DFT results

According to optB88-vdW//r2SCAN+rVV10, the reaction [C4H9S]* + MoO2Cl2 → Cl* + [C4H9S]MoO2Cl at a full inhibitor layer of butanethiol (bound by BuSH → C4H9S* + ½ H2; 5.7 per nm²) on Ru(0001)-(2×2)-O (0.25 ML, hcp sites) (1.76 nm² supercell) (remark: not checked against measurements; from a constrained structure, not a true saddle; the top may be a constrained point on the way into the layer) has a transition-state energy (relative to the separated reactants) of 1.89 eV.